hybrid DFT (HSE06) gives a C substitutional on O paired with a Nb substitutional on Zr (CO–NbZr) in monoclinic ZrO2 in P21/c, #14 (charge 0, spin 1/2, on the O site with 4 Zr at a mean 2.21 Å, about C1 symmetry, nucleus: O with 1 Nb at 2.03 Å and 2 Zr at 2.10 to 2.16 Å, 2.74 Å from the atom with the most spin) (remark: this charge is never the stable one) a ¹⁷O A-tensor eigenvalue of smallest magnitude of -3.59 MHz, a ¹⁷O principal hyperfine coupling constant (middle by magnitude) of -4.23 MHz, a ¹⁷O A-tensor eigenvalue of largest magnitude of -12.4 MHz and a core correction A_1c to the ¹⁷O Fermi-contact hyperfine coupling of 1.99 MHz.